Computed values

Crystal, Space group, Case, Theory, Remark, Isotropic ²⁷Al hyperfine coupling a [MHz], Axial ²⁷Al hyperfine coupling b (A∥ = a + 2b) [MHz]
wurtzite aluminum nitride, P6₃mc, "Ir incorporated on the Al sublattice, charge -2, spin 1, about C3v symmetry, nucleus: Al with 4 N at 1.82 to 1.91 Å, 3.48 Å from the atom with the most spin, mean of 3 alike", PBEsol on HSE06 geometries, the isotropic part lacks core polarization, -2.53, 0.30